Simulation summary

ordered GaP$_{0.5}$As$_{0.5}$ (space group No. 26)
functional: r2SCAN
shear modulus (Hill average): 52.19 GPa
Young's modulus (Hill average): 128.6 GPa
Poisson's ratio (Hill average): 0.232
Vickers hardness (empirical estimate): 7.881 GPa
longitudinal speed of sound in a polycrystal: 5.610 km/s
transverse speed of sound in a polycrystal: 3.315 km/s

Zn3HgSSe3 (space group Pm)
functional: PBEsol
shear modulus (Hill average): 24.25 GPa
Young's modulus (Hill average): 64.44 GPa
Poisson's ratio (Hill average): 0.329
longitudinal speed of sound in a polycrystal: 3.985 km/s
transverse speed of sound in a polycrystal: 2.012 km/s
elastic Debye temperature: 235.9 K

Cd$_{4}$Hg$_{6}$Se$_{4}$Te$_{5}$S (space group No. 6)
functional: Stillinger-Weber (force field)
shear modulus (Hill average): 19.42 GPa
Young's modulus (Hill average): 51.23 GPa
highest zone-centre vibration of the computed cell: 345.8 cm⁻¹
energy of mixing from Cd2Hg3Se2Te3 and Cd2Hg3Se2S3 in the R3m structure: -1.919 meV/atom
Poisson's ratio (Hill average): 0.319
longitudinal speed of sound in a polycrystal: 3.183 km/s

strontium tin oxide (Sr$_{2}$Sn$_{3}$O$_{8}$) (space group No. 12)
functional: rigid-ion Morse (force field)
shear modulus (Hill average): 40.69 GPa
Young's modulus (Hill average): 107.0 GPa
Poisson's ratio (Hill average): 0.315
longitudinal speed of sound in a polycrystal: 5.214 km/s
transverse speed of sound in a polycrystal: 2.708 km/s
elastic Debye temperature: 364.4 K

Pd7Cu2 (space group C2/m)
functional: EAM (force field)
shear modulus (Hill average): 49.59 GPa
Young's modulus (Hill average): 136.3 GPa
Poisson's ratio (Hill average): 0.374
longitudinal speed of sound in a polycrystal: 4.661 km/s
transverse speed of sound in a polycrystal: 2.092 km/s
elastic Debye temperature: 290.1 K

Hf-Rh-Pd-Al compound Hf$_{3}$Rh$_{2}$PdAl$_{3}$ (space group No. 189)
functional: PET-OMat-S (machine-learned potential)
shear modulus (Hill average): 53.15 GPa
Young's modulus (Hill average): 141.6 GPa
elastic constant C11: 203.2 GPa
elastic constant C12: 96.41 GPa
elastic constant C13: 126.2 GPa
elastic constant C33: 165.2 GPa

lanthanum iron aluminum silicide (La$_{3}$FeAl$_{3}$Si$_{2}$) (space group No. 189)
functional: PET-OMat-S (machine-learned potential)
shear modulus (Hill average): 54.27 GPa
Young's modulus (Hill average): 131.6 GPa
elastic constant C11: 122.4 GPa
elastic constant C12: 34.80 GPa
elastic constant C13: 56.10 GPa
elastic constant C33: 159.9 GPa

Mg4Se2I3Br (space group Cm)
functional: PET-OMAD-S+D3(BJ) (machine-learned potential)
shear modulus (Hill average): 18.22 GPa
Young's modulus (Hill average): 45.80 GPa
highest zone-centre vibration of the computed cell: 316.2 cm⁻¹
energy of mixing from Mg2SeI2 and Mg2SeBr2 in the P-3m1 structure: 3.431 meV/atom
Poisson's ratio (Hill average): 0.257

Ag$_{4}$Sc$_{4}$CdIn$_{3}$Al$_{4}$ (space group No. 71)
functional: PET-MAD-S 1.6 (machine-learned potential)
shear modulus (Hill average): 38.94 GPa
Young's modulus (Hill average): 99.69 GPa
highest zone-centre vibration of the computed cell: 277.9 cm⁻¹
energy of mixing from AgScInAl and AgScCdAl in the Pmmm structure: 0.011 meV/atom
Poisson's ratio (Hill average): 0.280
longitudinal speed of sound in a polycrystal: 4.494 km/s

GaAl3P2Sb2 (space group Cm)
functional: PBEsol
shear modulus (Hill average): 36.68 GPa
Young's modulus (Hill average): 93.03 GPa
Poisson's ratio (Hill average): 0.268
Vickers hardness (empirical estimate): 5.539 GPa
longitudinal speed of sound in a polycrystal: 5.450 km/s

Hg$_{2}$ZnSeTe$_{2}$ (space group No. 8)
functional: PBEsol
shear modulus (Hill average): 17.08 GPa
Young's modulus (Hill average): 45.77 GPa
Poisson's ratio (Hill average): 0.340
longitudinal speed of sound in a polycrystal: 3.104 km/s
transverse speed of sound in a polycrystal: 1.528 km/s
elastic Debye temperature: 163.8 K

SnSi3C2Ge2 (space group P3m1)
functional: MACE-MPA-0 (machine-learned potential)
shear modulus (Hill average): 39.83 GPa
Young's modulus (Hill average): 104.8 GPa
elastic constant C11: 135.1 GPa
elastic constant C12: 67.23 GPa
elastic constant C13: 65.08 GPa
elastic constant C33: 202.6 GPa

Ti3TaMn2 (space group P4/mmm)
functional: MACE-MPA-0 (machine-learned potential)
shear modulus (Hill average): 49.85 GPa
Young's modulus (Hill average): 135.9 GPa
elastic constant C11: 266.5 GPa
elastic constant C12: 112.3 GPa
elastic constant C13: 121.4 GPa
elastic constant C33: 244.2 GPa

Y$_{2}$Sc$_{6}$Sb$_{3}$As$_{5}$ (space group No. 44)
functional: SevenNet-l3i5 (machine-learned potential)
shear modulus (Hill average): 33.21 GPa
Young's modulus (Hill average): 86.21 GPa
highest zone-centre vibration of the computed cell: 254.6 cm⁻¹
energy of mixing from YSc3Sb4 and YSc3As4 in the Cmmm structure: 57.19 meV/atom
Poisson's ratio (Hill average): 0.298
longitudinal speed of sound in a polycrystal: 4.709 km/s

silver tin antimonide (AgSn$_{4}$Sb$_{5}$) (space group No. 139)
functional: PET-OMat-S (machine-learned potential)
shear modulus (Hill average): 22.01 GPa
Young's modulus (Hill average): 58.05 GPa
elastic constant C11: 83.82 GPa
elastic constant C12: 61.73 GPa
elastic constant C13: 12.56 GPa
elastic constant C33: 139.1 GPa

orthorhombic Cd2 S1 Se1 Te2 Zn2 (space group Amm2)
functional: Stillinger-Weber (force field)
shear modulus (Hill average): 27.11 GPa
Young's modulus (Hill average): 70.61 GPa
highest zone-centre vibration of the computed cell: 407.6 cm⁻¹
energy of mixing from Cd4SSeTe2 and Zn4SSeTe2 in the Amm2 structure: 11.83 meV/atom
Poisson's ratio (Hill average): 0.302
longitudinal speed of sound in a polycrystal: 4.168 km/s

Sc-Pt-Al compound ScPt$_{4}$Al$_{3}$ (space group No. 166)
functional: MACE-MPA-0 (machine-learned potential)
shear modulus (Hill average): 35.59 GPa
Young's modulus (Hill average): 98.90 GPa
elastic constant C11: 261.9 GPa
elastic constant C12: 154.3 GPa
elastic constant C13: 124.2 GPa
elastic constant C33: 136.8 GPa

Ru-Fe-Al compound RuFeAl$_{2}$ (space group No. 225)
functional: PET-OMat-S (machine-learned potential)
shear modulus (Hill average): 71.64 GPa
Young's modulus (Hill average): 190.5 GPa
elastic constant C11: 234.8 GPa
elastic constant C12: 161.6 GPa
elastic constant C44: 112.0 GPa
Poisson's ratio (Hill average): 0.329

MnB$_{2}$TiO$_{6}$ (space group No. 148)
functional: MACE-MPA-0 (machine-learned potential)
shear modulus (Hill average): 67.79 GPa
Young's modulus (Hill average): 175.1 GPa
elastic constant C11: 303.4 GPa
elastic constant C12: 108.7 GPa
elastic constant C13: 80.10 GPa
elastic constant C33: 173.0 GPa

niobium nickel silicide (Nb$_{2}$NiSi$_{2}$) (space group No. 12)
functional: MACE-MPA-0 (machine-learned potential)
shear modulus (Hill average): 129.0 GPa
Young's modulus (Hill average): 323.1 GPa
Poisson's ratio (Hill average): 0.252
longitudinal speed of sound in a polycrystal: 7.441 km/s
transverse speed of sound in a polycrystal: 4.284 km/s
elastic Debye temperature: 584.9 K

Y$_{5}$AgSe$_{3}$S (space group No. 8)
functional: PET-MAD-S 1.6 (machine-learned potential)
shear modulus (Hill average): 32.13 GPa
Young's modulus (Hill average): 84.15 GPa
highest zone-centre vibration of the computed cell: 252.5 cm⁻¹
energy of mixing from Y5AgSe4 and Y5AgS4 in the C2/m structure: 3.145 meV/atom
Poisson's ratio (Hill average): 0.310
longitudinal speed of sound in a polycrystal: 4.525 km/s

α-tungsten trioxide (space group No. 129)
functional: LDA
shear modulus (Hill average): 104.4 GPa
Young's modulus (Hill average): 268.9 GPa
elastic constant C11: 360.8 GPa
elastic constant C12: 216.0 GPa
elastic constant C13: 126.4 GPa
elastic constant C33: 284.3 GPa

Mg-Pt-In-Al compound Mg$_{4}$Pt$_{2}$InAl (space group No. 187)
functional: SevenNet-0 (machine-learned potential)
shear modulus (Hill average): 26.52 GPa
Young's modulus (Hill average): 72.79 GPa
elastic constant C11: 137.6 GPa
elastic constant C12: 101.2 GPa
elastic constant C13: 57.51 GPa
elastic constant C33: 151.4 GPa

Hf-Co-Au compound Hf$_{3}$Co$_{2}$Au$_{3}$ (space group No. 189)
functional: PET-OMat-S (machine-learned potential)
shear modulus (Hill average): 58.61 GPa
Young's modulus (Hill average): 155.7 GPa
elastic constant C11: 243.5 GPa
elastic constant C12: 116.6 GPa
elastic constant C13: 110.0 GPa
elastic constant C33: 204.3 GPa

In$_{2}$Al$_{2}$PSb$_{3}$ (space group No. 35)
functional: PBEsol
shear modulus (Hill average): 26.58 GPa
Young's modulus (Hill average): 68.41 GPa
highest zone-centre vibration of the computed cell: 354.7 cm⁻¹
Poisson's ratio (Hill average): 0.287
Vickers hardness (empirical estimate): 4.013 GPa
longitudinal speed of sound in a polycrystal: 4.298 km/s

Fe-Co-Pd compound FeCo$_{4}$Pd$_{5}$ (space group No. 47)
functional: PET-OMat-S (machine-learned potential)
shear modulus (Hill average): 75.65 GPa
Young's modulus (Hill average): 194.5 GPa
highest zone-centre vibration of the computed cell: 221.5 cm⁻¹
Poisson's ratio (Hill average): 0.286
longitudinal speed of sound in a polycrystal: 4.972 km/s
transverse speed of sound in a polycrystal: 2.723 km/s

Si7C4Ge3 (space group R3)
functional: PBEsol
shear modulus (Hill average): 101.6 GPa
Young's modulus (Hill average): 243.7 GPa
elastic constant C11: 282.9 GPa
elastic constant C12: 65.18 GPa

SrCaMg4Ag2 (space group Pmm2)
functional: PET-OMat-S (machine-learned potential)
shear modulus (Hill average): 14.13 GPa
Young's modulus (Hill average): 37.20 GPa
highest zone-centre vibration of the computed cell: 248.9 cm⁻¹
Poisson's ratio (Hill average): 0.316
longitudinal speed of sound in a polycrystal: 3.895 km/s
transverse speed of sound in a polycrystal: 2.020 km/s

ordered Sn$_{1.5}$Ge$_{1.5}$N$_{4}$ (space group No. 44)
functional: SevenNet-l3i5+D3(BJ) (machine-learned potential)
shear modulus (Hill average): 94.27 GPa
Young's modulus (Hill average): 242.7 GPa
Poisson's ratio (Hill average): 0.287
Vickers hardness (empirical estimate): 14.23 GPa
longitudinal speed of sound in a polycrystal: 6.761 km/s
transverse speed of sound in a polycrystal: 3.693 km/s

niobium gold selenide (NbAuSe$_{2}$) (space group No. 194)
functional: PBEsol
shear modulus (Hill average): 39.37 GPa
Young's modulus (Hill average): 104.0 GPa
elastic constant C11: 134.4 GPa
elastic constant C12: 33.95 GPa
elastic constant C13: 74.88 GPa
elastic constant C33: 354.9 GPa

Ta-W-Co-Ru compound Ta$_{10}$W$_{8}$CoRu (space group No. 139)
functional: SevenNet-l3i5 (machine-learned potential)
shear modulus (Hill average): 54.02 GPa
Young's modulus (Hill average): 151.4 GPa
highest zone-centre vibration of the computed cell: 173.6 cm⁻¹
energy of mixing from Ta5W4Ru and Ta5W4Co in the P4/mmm structure: -0.278 meV/atom
Poisson's ratio (Hill average): 0.401
longitudinal speed of sound in a polycrystal: 4.375 km/s

Cs$_{3}$Al$_{2}$GaBi$_{3}$H$_{3}$ (space group No. 146)
functional: r2SCAN
shear modulus (Hill average): 14.81 GPa
Young's modulus (Hill average): 36.88 GPa
energy of mixing from CsGaBiH and CsAlBiH in the P3m1 structure: 1.861 meV/atom
Poisson's ratio (Hill average): 0.245
longitudinal speed of sound in a polycrystal: 2.890 km/s
transverse speed of sound in a polycrystal: 1.678 km/s